Simulation summary

When Sr2NiIrO6 in P21/c is calculated with r²SCAN+U, the largest local moment is 1.70 Bohr magnetons, the μ_0M_s is 0.00 T and the lowest energy among non-FM spin configurations, referenced to FM is -15 meV per magnetic atom.